Calculated properties

MGGAC run on gadolinium scandium oxide GdScO2 (#166), at 12 gigapascals finished: net magnetization = 1.8 μB per atom
SOGGA run on Mg-Ti-Cu compound MgTi2Cu3 (#123) finished: net magnetization = 0.2 μB per atom